When MnCo2 (I4/mmm) is calculated with r²SCAN, the formation energy is -0.14 eV per atom. We ran r²SCAN on LaPdAl4 (Pmma, no. 51) and found that its formation energy is -0.57 eV per atom. When Rb2InBiH (P2_1/m, no. 11) is calculated with r2SCAN+rVV10, the formation energy is -0.33 eV per atom. When Rb3Mn2Br8 (R-3m, no. 166) is calculated with r2SCAN+U+rVV10, the formation energy is -1.45 eV per atom.